According to DFT (PBEsol), orthorhombic BaPdRhCd (Pmn21, #31) has a density of states within about 0.4 eV of the Fermi energy of 0.650 states/eV per atom.
According to GAM, hexagonal BaFe2H6 (P6/mmm, #191) has a density of states within about 0.2 eV of the Fermi energy of 0.238 states/eV per atom, a spin polarization P close to the Fermi level of -64.53 % and a maximum site-projected spin moment of 2.650 Bohr magnetons.
According to HSE06 hybrid DFT, the (110) surface of tetragonal InBN2 (I-42d, #122) (film thickness 4.8 Å) has a surface energy γ of 1.15 J/m2.
At the HSEsol level, a (10-10)-oriented film of Li3YAs2 (thickness: approx. 11 Å, indexing: ordered cell) shows an electron affinity χ of 3.56 eV.